Simulation summary

formula  symmetry  system  theory  remark  result
triclinic Ga<sub>2</sub>AlIn<sub>3</sub>N<sub>6</sub>  P1, triclinic  -  HSE  -  median energy of the optical transitions 7.528 eV
rhombohedral BaGa<sub>2</sub>B<sub>2</sub>O<sub>7</sub>  R32, rhombohedral  -  HSE  -  median energy of the optical transitions 13.03 eV
monoclinic Cu<sub>2</sub>AlBS<sub>4</sub>  C2, monoclinic  -  HSE  -  median energy of the optical transitions 7.665 eV
orthorhombic RbCsAu<sub>4</sub>As<sub>2</sub>  F222, orthorhombic  -  revPBE0  -  median energy of the optical transitions 3.735 eV
ZrMo2O8  C2/m  -  HSE  -  median energy of the optical transitions 7.747 eV
YCuSnS3  Ama2  -  r²SCAN  -  median energy of the optical transitions 4.596 eV
full-Heusler TiFe<sub>2</sub>Sn  -  -  B1WC  -  median energy of the optical transitions 3.471 eV
triclinic CsK<sub>3</sub>H<sub>4</sub>S<sub>2</sub>Se<sub>2</sub>  P1, triclinic  -  HSE  -  median energy of the optical transitions 8.845 eV
Al2TaNbO8  P2  -  r²SCAN  -  median energy of the optical transitions 8.892 eV
monoclinic Mg<sub>4</sub>SnS<sub>3</sub>Te<sub>2</sub>  Cm, monoclinic  -  r²SCAN  -  median energy of the optical transitions 4.587 eV
monoclinic ZnCd<sub>4</sub>Se<sub>2</sub>S<sub>3</sub>  C2, monoclinic  -  r²SCAN  -  median energy of the optical transitions 5.883 eV; energy of mixing from ZnCd4Se5 and ZnCd4S5 in the I-4 structure 3.633 meV/atom
Te₂SeSO₈  Cm, monoclinic  -  DSH  -  median energy of the optical transitions 8.981 eV
orthorhombic ZnCdSe<sub>2</sub>  Pmn2<sub>1</sub>, orthorhombic  -  r²SCAN  -  median energy of the optical transitions 5.417 eV; energy of mixing from ZnSe and CdSe in the P42/mnm structure 19.68 meV/atom
orthorhombic YGa<sub>2</sub>ScN<sub>4</sub>  Pmm2, orthorhombic  -  r²SCAN  -  median energy of the optical transitions 6.046 eV
cubic RbMgBO<sub>3</sub>  P2<sub>1</sub>3, cubic  neutral missing O atom (VO), 24 atoms/cell  EV93  -  median energy of the optical transitions 11.34 eV
monoclinic HfTiZr<sub>2</sub>S<sub>8</sub>  C2, monoclinic  -  r²SCAN+D3(BJ)  -  median energy of the optical transitions 3.725 eV; energy of mixing from HfZrS4 and TiZrS4 in the C2/c structure 4.156 meV/atom
tetragonal InSb<sub>2</sub>O<sub>4</sub>Cl  P4/mmm, tetragonal  -  r²SCAN  -  median energy of the optical transitions 6.439 eV
rhombohedral LaCuSO  R3m, rhombohedral  -  PBEsol0  -  median energy of the optical transitions 7.502 eV
rhombohedral Sr<sub>2</sub>BiNbO<sub>6</sub>  R3, rhombohedral  neutral interstitial O (O<sub>i</sub>), 30 atoms/cell  GGA-PBEsol  -  median energy of the optical transitions 5.997 eV
trigonal GaGeS<sub>3</sub>  P-31m, trigonal  -  M06-SX  -  median energy of the optical transitions 6.501 eV
trigonal Yb<sub>2</sub>O<sub>2</sub>Se  P-3m1, trigonal  -  r²SCAN  -  median energy of the optical transitions 7.583 eV
monoclinic YGa<sub>3</sub>Al<sub>2</sub>N<sub>6</sub>  P2, monoclinic  -  RS-DDH  -  median energy of the optical transitions 8.434 eV
Zn2CdS2Se  Cmc21  -  r²SCAN  -  median energy of the optical transitions 6.278 eV
monoclinic Lu<sub>4</sub>Te<sub>3</sub>S<sub>2</sub>O<sub>2</sub>  C2, monoclinic  -  B1WC  doubtful: the k-mesh, or the interpolation on it, may be too coarse  median energy of the optical transitions 5.163 eV